Within HSE06 on r²SCAN+rVV10 geometries, wz-GaN alloyed with As at an anion fraction of 8.33% (stress-free, Ga48N44As4 cell, uniform polarization reversal through the layered hexagonal structure) is found to have a calculated bandgap energy (at the transition state) of 2.1 eV.

Within transition-state theory on RPBE//r²SCAN+rVV10, the etch step (*Si)3Si• + NF3(g) → (*Si)3SiF + NF2(g) (the dangling bond taking F from NF3) on Si(111), with one H on each top Si atom (1.15 nm² cell) (remark: r2SCAN+rVV10 missed its lab check on barriers; semilocal DFT tends to lower or remove radicals' barriers) is found to have a base-10 logarithm of the reaction rate in s⁻¹ per unoccupied site, starting from the gaseous reactant at 1 Torr and 25 °C of -0.5, a base-10 logarithm of the reaction rate in s⁻¹ per unoccupied site, starting from the gaseous reactant at 1 Torr and 250 °C of 1.1 and a base-10 logarithm of the reaction rate in s⁻¹ per unoccupied site, starting from the gaseous reactant at 1 Torr and 600 °C of 2.1.